LAK predicts that CdGeN2 (cadmium germanium nitride) (No. 122) (remark: doubtful) has a direction-averaged hole mass m_h (harmonic mean) of 1.253 m_e.
DFT-r2SCAN gives CuLiO2Sr (No. 115) (superlattice with a 2 + 2 repeat) (remark: doubtful: two programs disagree under PBEsol) a direction-averaged hole mass m_h (harmonic mean) of 1.202 m_e.